Calculations on a surface Hf atom (bonded to 6 O, and to N of the adsorbate; 1.5 Å below the adsorbate-free surface's top heavy atom; one of 2 alike) beside intact adsorbed W(NtBu)2(NMe2)2 on hydroxylated monoclinic HfO2(-111), with 2.3 terminal OH and 2.3 bridging OH per nm² (coverage 0.57 per nm²) with r2SCAN on r2SCAN+rVV10 geometries (remark: at best metastable, as a reacted form is lower) yield a ground-state Bader charge of Hf of 2.64 e, a Bader charge on Hf in the core-hole state, including the charge of the hole of 2.76 e and an initial-state ΔBE(Hf 4f7/2) range across like atoms (max − min) of 0.28 eV.